Computed values

Task: estimate the r2SCAN-L result for RhPtO2 (space group R-3m).
Answer: density of states within about 0.4 eV of the Fermi level 0.150 states/eV per atom

Task: estimate the DFT-PBEsol result for GaSc2N3 (space group Imm2) (remark: doubtful: it relaxed to a cell whose proportions differ from the given one's by over 8%).
Answer: mean electron effective mass 0.69 m_e

Q: What does r2SCAN+D4 give for a free-standing 2D crystal of InGaSe2 (space group Pmma) (1 layer)?
A: The ionization energy is 6.03 eV.

Q: What does PET-MAD-S 1.6 (machine-learned potential) give for a (100) slab of LaPtGe3 (space group P2/m) (17.0 Å film)?
A: The surface energy is 1.04 J/m2.

Q: What does HSE03+SOC give for a (001) slab of orthorhombic CsO4I (14.4 Å film)?
A: The ionization energy is 8.43 eV.

Q: What does HISS give for Ni substituting for Ru in Ba2RuIrGa6 (space group Fm-3m) (1 in 4)?
A: The density of states within about 0.4 eV of the Fermi level is 0.241 states/eV per atom.

Q: What does DFT (LDA) give for a (100) slab of La2Ni2Ga (space group P4/mbm) (7.2 Å film)?
A: The calculated band gap is 0.00 eV.

Task: estimate the DFT-r2SCAN result for a (100) slab of VW2GeSi5 (space group Fmm2) (9.0 Å film).
Answer: surface energy 2.27 J/m2

Task: estimate the MACE-MPA-0 (machine-learned potential) result for Cd substituting for Ir in NbIr (space group P4/mmm) (1 in 16).
Answer: substitution energy 1.91 eV

Q: What does DFT-r2SCAN give for Mo6CuPt (space group Pm-3) (remark: doubtful)?
A: The density of states within about 0.4 eV of the Fermi level is 0.894 states/eV per atom.

Task: estimate the r2SCAN-L result for MgFePO5 (space group P1).
Answer: largest spin moment on one atom 3.832 μB

Task: estimate the HISS result for TiTe4 (space group P4/mcc).
Answer: calculated band gap 0.00 eV